DFT results

mBJ run on TlInBi2F8 in Cm (remark: doubtful) finished: m_e* = 0.99 mₑ
PBE run on Sn2GeSi5 in Pm (remark: doubtful: the gap is so narrow that the bands may be inverted) finished: m_e* = 0.16 mₑ
PBE+D3 run on GeSnSi2O8 in P2/m finished: m_e* = 0.27 mₑ
vdW-DF run on Y2Sc3InAl2N8 in Pm finished: m_e* = 0.36 mₑ
PBE+D3(BJ) run on NaLiNb2Br12 in Pc, nanosheet, thickness 1 layer (remark: doubtful) finished: m_e* = 1.69 mₑ
PBEsol run on Al2SbAs in Pmn21 finished: m_e* = 0.35 mₑ
r2SCAN run on Pb4HfZrTi2O12 in I4mm (remark: doubtful) finished: m_e* = 0.91 mₑ
PBE run on B2CSe in R3m, nanosheet, layer count 3 (remark: doubtful: the gap is so narrow that the bands may be inverted) finished: m_e* = 1.03 mₑ
PBE+D3(BJ) run on CdZnCl4 in C2/m finished: m_e* = 0.38 mₑ
PBE+D3 run on In3AlGa2Zn3O12 in Cm finished: m_e* = 0.20 mₑ
PBE run on CdMgZnO3 in Cm finished: m_e* = 0.20 mₑ
r2SCAN run on GaAl4Sb5 in Imm2 finished: m_e* = 0.18 mₑ
PBEsol run on Ti2NiPtSi2 in P-4m2 finished: m_e* = 1.03 mₑ
PBE run on In2ScGaAl4O12 in P1 finished: m_e* = 0.35 mₑ
LDA run on Cu2InGaO4 in P-3m1 finished: m_e* = 0.45 mₑ
PBE run on MgCdGe2P4 in I-4 finished: m_e* = 0.12 mₑ
vdW-DF run on KRbZrF6 in P-3m1 finished: m_e* = 6.09 mₑ
LDA run on WSSe in P-3m1, nanosheet, thickness 1 layer finished: m_e* = 0.33 mₑ
PBE+D3 run on Al2SeS in P63mc, nanosheet, thickness 1 layer (remark: doubtful) finished: m_e* = 0.55 mₑ
r2SCAN run on Na2AlGaF8 in Amm2 finished: m_e* = 0.62 mₑ
PBE run on Y2TaNbO8 in P1 finished: m_e* = 1.49 mₑ
rev-vdW-DF2 run on LiZnPTeSe3 in P1 finished: m_e* = 0.84 mₑ
rev-vdW-DF2 run on Ge2Sb4Se3Te5 in Cm (remark: doubtful) finished: m_e* = 0.14 mₑ
rev-vdW-DF2 run on Sb4Se3Te3 in P2/m, nanosheet, thickness 1 layer (remark: doubtful: the gap is so narrow that the bands may be inverted) finished: m_e* = 0.11 mₑ
PBE run on aluminum niobate (AlNbO4) in Cmc21 finished: m_e* = 2.48 mₑ
PBE run on Ga2Al3As2Sb3 in Cm finished: m_e* = 0.04 mₑ
rev-vdW-DF2 run on WSeTe in P63mc, sheet, 3 layers (remark: doubtful: the gap is so narrow that the bands may be inverted) finished: m_e* = 0.53 mₑ
rev-vdW-DF2 run on In2Te5 in Cmc21 finished: m_e* = 0.23 mₑ
PBE+D3(BJ) run on Sn4S5Se3 in Pm (remark: doubtful) finished: m_e* = 0.50 mₑ
PBE+D3(BJ) run on Al4SbAs3 in P-43m finished: m_e* = 0.16 mₑ
r2SCAN+D3(BJ) run on Bi3SbTe6 in Cm, nanosheet, layer count 3 finished: m_e* = 0.11 mₑ
vdW-DF-cx run on In2ClBr in Amm2, nanosheet, layer count 2 finished: m_e* = 0.27 mₑ